Relaxed structures from a DFT study of Ga on Si's site next to interstitial O in SiGe (F-43m); an ordered alloy

They can include metastable forms, forms that only their symmetry keeps from distorting, and reference structures, such as a clean host or a free molecule. Many lattices were held, and may come from another functional. Learned potentials proposed many of the starting structures, and made any amorphous part.

A supercell with the defect (1 Ga, 108 Ge, 1 O and 107 Si atoms, charge -1), relaxed in r2SCAN:
217
Lattice="-0.0001 0 -16.6403 16.6402 0 0.0001 0 -16.6402 0" pbc="T T T"
Ge 5.583 -16.626 -16.579
Ge 16.63 -16.617 -16.623
Ge 8.349 -13.85 -16.621
Ge 2.785 -13.839 -16.588
Ge 5.566 -11.064 -16.621
Ge 11.102 -11.083 -16.636
Ge 8.331 -8.312 -16.636
Ge 2.798 -2.785 -16.625
Si 12.481 -15.252 -15.252
Si 15.255 -12.483 -15.255
Si 1.388 -9.713 -15.262
Si 12.489 -9.701 -15.251
Si 4.161 -6.931 -15.252
Si 9.712 -6.924 -15.251
Si 15.261 -6.927 -15.262
Si 6.929 -4.158 -15.255
Si 12.486 -4.152 -15.262
Si 9.7 -1.385 -15.261
Si 1.375 -15.244 -15.241
Si 6.969 -15.239 -15.221
Si 4.175 -12.451 -15.229
Si 9.728 -12.469 -15.237
Si 6.944 -9.684 -15.237
Si 1.409 -4.159 -15.25
Si 4.169 -1.396 -15.242
Si 15.251 -1.363 -15.248
Ge 8.339 -16.637 -13.85
Ge 0.004 -13.86 -13.856
Ge 5.554 -13.861 -13.856
Ge 11.105 -13.864 -13.857
Ge 2.778 -11.081 -13.857
Ge 8.325 -11.089 -13.86
Ge 13.873 -11.093 -13.867
Ge 0.002 -8.323 -13.874
Ge 5.55 -8.309 -13.858
Ge 11.097 -8.317 -13.866
Ge 2.769 -5.555 -13.859
Ge 8.321 -5.541 -13.867
Ge 13.868 -5.547 -13.873
Ge 0.002 -2.771 -13.877
Ge 5.553 -2.77 -13.857
Ge 11.091 -2.772 -13.874
Ge 2.773 -0.001 -13.871
Ge 13.858 -0.004 -13.857
Si 4.159 -15.254 -12.482
Si 15.251 -15.252 -12.48
Si 9.714 -15.248 -12.472
Si 1.389 -12.473 -12.475
Si 6.938 -12.474 -12.472
Si 12.489 -12.477 -12.475
Si 4.164 -9.703 -12.477
Si 9.71 -9.702 -12.476
Si 15.257 -9.706 -12.482
Si 1.389 -6.946 -12.481
Si 6.936 -6.924 -12.475
Si 12.482 -6.931 -12.483
Si 4.161 -4.162 -12.481
Si 9.707 -4.156 -12.483
Si 15.254 -4.159 -12.492
Si 1.385 -1.387 -12.483
Si 6.94 -1.385 -12.475
Si 12.466 -1.384 -12.479
Ge 2.775 -13.868 -11.091
Ge 8.321 -13.867 -11.088
Ge 13.869 -13.867 -11.089
Ge 0.003 -11.091 -11.091
Ge 5.547 -11.092 -11.088
Ge 11.096 -11.094 -11.09
Ge 2.772 -8.333 -11.095
Ge 8.32 -8.318 -11.09
Ge 13.867 -8.322 -11.097
Ge 16.635 -5.555 -11.106
Ge 5.547 -5.544 -11.089
Ge 11.092 -5.547 -11.097
Ge 2.772 -2.776 -11.096
Ge 8.324 -2.772 -11.092
Ge 13.859 -2.778 -11.105
Ge 5.547 0 -11.092
Ge 11.084 -0.002 -11.092
Ge 16.638 -0.002 -11.096
Si 1.384 -15.256 -9.708
Si 6.931 -15.253 -9.704
Si 12.461 -15.25 -9.722
Si 4.16 -12.481 -9.704
Si 9.707 -12.479 -9.703
Si 15.259 -12.48 -9.706
Si 1.388 -9.713 -9.705
Si 6.934 -9.706 -9.703
Si 12.482 -9.707 -9.706
Si 4.163 -6.954 -9.725
Si 9.706 -6.931 -9.706
Si 15.252 -6.937 -9.71
Si 1.381 -4.173 -9.724
Si 6.933 -4.153 -9.706
Si 12.476 -4.161 -9.71
Si 4.157 -1.389 -9.708
Si 9.7 -1.386 -9.704
Si 15.24 -1.391 -9.723
Ge 2.764 -5.588 -8.359
Ge 13.829 -0.009 -8.356
Ge 0.003 -13.868 -8.317
Ge 5.544 -13.87 -8.315
Ge 11.091 -13.869 -8.317
Ge 2.772 -11.097 -8.316
Ge 8.318 -11.097 -8.316
Ge 13.869 -11.098 -8.321
Ge 5.546 -8.323 -8.317
Ge 11.091 -8.323 -8.321
Ge 16.638 -8.331 -8.325
Ge 13.862 -5.552 -8.325
Ge 8.316 -5.546 -8.321
Ge 5.547 -2.77 -8.317
Ge 11.084 -2.776 -8.325
Ge 16.623 -2.791 -8.346
Ge 2.769 -0.005 -8.32
Ge 8.316 -0.001 -8.316
Si 15.202 -15.258 -6.988
Si 4.156 -4.215 -6.993
Si 1.363 -1.409 -6.966
Si 4.154 -15.259 -6.93
Si 9.702 -15.252 -6.93
Si 1.399 -12.487 -6.92
Si 6.931 -12.483 -6.927
Si 12.481 -12.482 -6.934
Si 4.161 -9.711 -6.93
Si 9.705 -9.709 -6.934
Si 15.254 -9.714 -6.933
Si 1.383 -6.952 -6.946
Si 6.932 -6.932 -6.934
Si 12.477 -6.936 -6.935
Si 9.699 -4.16 -6.934
Si 15.244 -4.169 -6.94
Si 6.925 -1.372 -6.92
Si 12.463 -1.39 -6.945
Ge 8.318 -8.321 -5.55
Ge 16.631 -5.575 -5.565
Ge 2.738 -2.876 -5.642
Ge 13.841 -2.782 -5.564
Ge 16.544 -0.035 -5.635
Ge 5.528 -16.638 -5.525
Ge 2.775 -13.885 -5.526
Ge 8.313 -13.873 -5.538
Ge 13.866 -13.872 -5.549
Ge 0.002 -11.1 -5.544
Ge 5.541 -11.102 -5.538
Ge 11.095 -11.097 -5.55
Ge 2.773 -8.325 -5.546
Ge 13.865 -8.328 -5.549
Ge 5.543 -5.548 -5.549
Ge 11.087 -5.549 -5.549
Ge 8.314 -2.772 -5.544
Ge 11.09 -0.001 -5.545
Si 1.275 -15.293 -4.286
Si 4.116 -1.502 -4.292
Si 12.481 -15.258 -4.159
Si 9.71 -12.479 -4.161
Si 15.261 -12.492 -4.155
Si 1.388 -9.711 -4.158
Si 6.935 -9.704 -4.16
Si 12.48 -9.71 -4.162
Si 4.156 -6.932 -4.16
Si 9.703 -6.933 -4.162
Si 15.245 -6.944 -4.164
Si 1.353 -4.19 -4.181
Si 6.921 -4.151 -4.155
Si 12.47 -4.167 -4.163
Si 9.701 -1.385 -4.157
Si 15.226 -1.42 -4.178
Si 6.918 -15.233 -4.124
Si 4.179 -12.495 -4.125
Ge 2.502 -0.274 -3.077
Ge 8.318 -16.636 -2.768
Ge 0.005 -13.903 -2.781
Ge 11.098 -13.865 -2.772
Ge 2.779 -11.096 -2.769
Ge 13.869 -11.098 -2.776
Ge 8.395 -11.021 -2.778
Ge 0.001 -8.323 -2.774
Ge 5.55 -8.317 -2.773
Ge 11.113 -8.301 -2.777
Ge 13.859 -5.556 -2.775
Ge 2.768 -5.543 -2.777
Ge 8.316 -5.545 -2.777
Ge 5.51 -2.766 -2.782
Ge 11.091 -2.773 -2.773
Ge 16.611 -2.807 -2.801
Ge 13.872 -0.006 -2.776
Ge 5.709 -13.704 -2.708
O 3.753 -15.705 -2.554
Si 15.245 -15.255 -1.373
Si 9.71 -15.249 -1.383
Si 1.4 -12.503 -1.393
Si 12.477 -12.473 -1.384
Si 4.165 -9.703 -1.384
Si 9.75 -9.663 -1.378
Si 15.255 -9.711 -1.389
Si 1.385 -6.93 -1.389
Si 6.94 -6.936 -1.385
Si 12.484 -6.929 -1.388
Si 4.159 -4.168 -1.375
Si 9.701 -4.157 -1.388
Si 15.241 -4.172 -1.413
Si 6.909 -1.371 -1.391
Si 12.482 -1.388 -1.388
Si 7.059 -12.354 -1.346
Ga 1.339 -1.434 -1.348
Si 4.398 -15.024 -1.247
Ge 13.861 -13.861 -0.004
Ge 0.004 -11.108 -0.011
Ge 2.775 -8.317 -0.001
Ge 13.872 -8.318 -0.002
Ge 5.552 -5.553 -0.005
Ge 0.005 -5.533 -0.005
Ge 11.096 -5.541 -0.002
Ge 8.305 -2.769 -0.011
Ge 13.881 -2.769 -0.005
Ge 11.097 0 0
